Sc3AsSe2 (Immm, No. 71), (011) surface plane, top layer Se, then Sc and Se and, on the other side, top layer Sc, then As by r²SCAN → averaged surface energy E_surf 1.01 J/m^2, directionally averaged mean tensile surface stress f 1.2 N/m
YCo2Al10 intermetallic (Cmcm, No. 63), (111) surface plane, top layer Al, then 2 Al and, on the other side, top layer Al, then Al, Al and Al by r²SCAN → averaged surface energy E_surf 1.46 J/m^2, directionally averaged mean tensile surface stress f 2.1 N/m